Calculated properties

compound	space group	system	functional	net spin moment [Bohr magnetons per atom]
Li5RuO4	C2/m	-	TPSS	0.30
AmO2	I41/amd	-	PBEsol	1.67
WCoNi6	P4/mmm	-	HSE06	0.40
Ni2Fe2Co2Pd	Pm	Pm ordered phase, 46% dissimilar pairs	WC	1.46
Mn5Te4	I4/m	ferromagnetic order	HSE06	2.59
FeCoNi14	Amm2	-	r2SCAN	0.95
Ag2Ni3TaO8	R-3m	-	PBE+U	0.21
CuGa4MnSe8	R3m	-	r²SCAN+rVV10	0.28
GaCoF6	R-3	at 5 GPa	PBEsol	0.50
MoInO4	Cmmm	-	LDA	0.16
Ti3Cr2C2N3	I4mm	-	r2SCAN	0.51
Ti2MnFePt2Al2	P-4m2	-	LDA	0.11